Cu2SSe (P3m1), -1% biaxial strain in the (0001) plane; PET-OMat-S (machine-learned potential); strain energy per atom 2.149 meV per atom; average in-plane stress (tensile positive) -1.884 GPa
VO<sub>2</sub> (vanadium(IV) oxide) (I4/mmm, tetragonal), +1% axial strain in the [001] direction; SevenNet-0 (machine-learned potential); strain energy per atom 0.277 meV per atom; uniaxial stress (tension positive) 0.358 GPa
InGaSe2 (R3m), +1% biaxial strain in the (0001) plane; PBE+D3(BJ); strain energy per atom 1.284 meV per atom; average in-plane stress (tensile positive) 0.859 GPa
Li<sub>4</sub>PbSe<sub>2</sub>I<sub>2</sub> (P4/mmm, tetragonal), +3.6% axial strain in the [100] direction; PET-MAD-S 1.6 (machine-learned potential); strain energy per atom 3.116 meV per atom; uniaxial stress (tension positive) 1.018 GPa
ordered Hf<sub>0.8</sub>Ti<sub>0.2</sub>Se<sub>2</sub>, 2D sheet, in-plane strain: +2%, biaxial; r2SCAN; strain energy per atom 8.425 meV per atom; mean normal membrane stress (tension positive) 1.678 N/m
ordered Sn<sub>0.5</sub>Ge<sub>0.25</sub>Si<sub>0.25</sub> (R3m, rhombohedral), -3% axial strain in the [0001] direction; GFN1-xTB (tight binding); strain energy per atom 6.013 meV per atom; uniaxial stress (tension positive) -2.176 GPa
Ge<sub>3</sub>Sb<sub>2</sub>S<sub>3</sub>Te<sub>3</sub> (Cm, monoclinic), -1.5% isotropic strain within the (100) plane; PBEsol; strain energy per atom 3.299 meV per atom; average in-plane stress (tensile positive) -1.284 GPa
NaCl-type holmium monobismuthide, +3% [110]/[001] shear strain; SevenNet-0 (machine-learned potential); strain energy per atom 0.691 meV per atom; tangential stress 0.252 GPa
ordered In<sub>0.5</sub>Ga<sub>0.5</sub>Bi (R3m, rhombohedral), +0.8% isotropic strain within the (0001) plane; PET-MAD-S 1.6 (machine-learned potential); strain energy per atom 1.091 meV per atom; average in-plane stress (tensile positive) 0.613 GPa
ordered PbSn<sub>2</sub>S<sub>1.5</sub>Se<sub>1.5</sub> (Pm, monoclinic), -1.5% axial strain in the [001] direction; LDA; strain energy per atom 0.945 meV per atom; uniaxial stress (tension positive) -0.836 GPa
InGaZnO<sub>4</sub> (indium gallium zinc oxide) (R3m, rhombohedral), biaxially strained by +2% in the (0001) plane, cell otherwise fixed; PBE; strain energy per atom 9.531 meV per atom; average in-plane stress (tensile positive) 6.307 GPa
CaZn<sub>2</sub>P<sub>2</sub> (P-3m1, trigonal), +2% isotropic strain within the (0001) plane; PET-MAD-S 1.6 (machine-learned potential); strain energy per atom 7.367 meV per atom; average in-plane stress (tensile positive) 2.986 GPa
ordered NiGe<sub>0.5</sub>Si<sub>0.5</sub> (Pmc2<sub>1</sub>, orthorhombic), -3% isotropic strain within the (001) plane; PET-MAD-S 1.6 (machine-learned potential); strain energy per atom 12.56 meV per atom; average in-plane stress (tensile positive) -5.442 GPa
Ge<sub>4</sub>OS<sub>3</sub> (Pm, monoclinic), -1.6% axial strain in the [010] direction; rev-vdW-DF2; strain energy per atom 1.150 meV per atom; uniaxial stress (tension positive) -1.192 GPa
Si<sub>5</sub>CGe<sub>4</sub> (Imm2, orthorhombic), +1.5% isotropic strain within the (001) plane; r2SCAN+rVV10; strain energy per atom 4.716 meV per atom; average in-plane stress (tensile positive) 2.668 GPa
K<sub>2</sub>Sr<sub>3</sub>La<sub>2</sub>O<sub>7</sub> (Immm, orthorhombic), +2.4% axial strain in the [100] direction; PET-OMAD-S (machine-learned potential); strain energy per atom 1.886 meV per atom; uniaxial stress (tension positive) 1.255 GPa
ordered In<sub>0.75</sub>Ga<sub>0.25</sub>Sb<sub>0.25</sub>As<sub>0.75</sub> (Pmm2, orthorhombic), +2% isotropic strain within the (001) plane; TPSS; strain energy per atom 4.753 meV per atom; average in-plane stress (tensile positive) 1.305 GPa
ScAlO<sub>3</sub> (scandium orthoaluminate) (R32, rhombohedral), +0.75% isotropic strain within the (10-10) plane; PBE; strain energy per atom 1.165 meV per atom; average in-plane stress (tensile positive) 2.595 GPa
LiAuI4 (P21/c), +0.5% biaxial strain in the (001) plane; PBE+D3(BJ); strain energy per atom 0.139 meV per atom; average in-plane stress (tensile positive) 0.163 GPa
InAlPSb (Pmm2), -1.5% biaxial strain in the (010) plane; SevenNet-l3i5+D3(BJ) (machine-learned potential); strain energy per atom 4.259 meV per atom; average in-plane stress (tensile positive) -1.675 GPa
GeBi<sub>4</sub>Te<sub>7</sub> (P-3m1, trigonal), +2.25% [11-20]/[1-100] shear strain; GFN1-xTB (tight binding); strain energy per atom 1.265 meV per atom; tangential stress 0.622 GPa
Hg3SeTe2 (P3m1), -1.2% uniaxial strain along [0001]; LDA; strain energy per atom 0.832 meV per atom; uniaxial stress (tension positive) -0.688 GPa
InAl<sub>4</sub>GaN<sub>6</sub> (P3m1, trigonal), +1% isotropic strain within the (10-10) plane; PET-OMAD-S (machine-learned potential); strain energy per atom 2.451 meV per atom; average in-plane stress (tensile positive) 3.457 GPa
ordered Mg<sub>0.25</sub>Cd<sub>0.75</sub>S<sub>0.5</sub>Se<sub>0.5</sub> (Amm2, orthorhombic), biaxially strained by +2.4% in the (010) plane, cell otherwise fixed; SevenNet-0 (machine-learned potential); strain energy per atom 10.14 meV per atom; average in-plane stress (tensile positive) 2.376 GPa